Simulation summary

clean monoclinic WO3(001), ordered monolayer of the thiol C6H5F9S (R-SH → RS* + H*, R = 1H,1H,2H,2H-perfluorohexyl, H* on a surface anion), 3.69 × 10¹⁴ molecules/cm², 2 per cell | r²SCAN+rVV10 on rev-vdW-DF2 geometries (remark: this kind of calculation missed its lab check; such changes were mostly too negative; protons moved, so the layer isn't quite the equation's product) | change in work function on coating (the step in the vacuum level, with no band bending) -0.58 eV
clean monoclinic HfO2(-111), ordered monolayer of the amine C6H7N (R-NH2 → RNH2*, R = phenyl), 4.58 × 10¹⁴ molecules/cm², 2 per cell | optB88-vdW on rev-vdW-DF2 geometries (remark: this kind of calculation missed its lab check; such changes were mostly too negative; protons moved, so the layer isn't quite the equation's product) | change in work function on coating (the step in the vacuum level, with no band bending) -1.24 eV